Calculated properties

Crystal, Space group, Functional, Theoretical least direct gap [eV]
ordered NaTa0.5Nb0.5O3, "R3, No. 146", hybrid DFT (HSE06), 5.90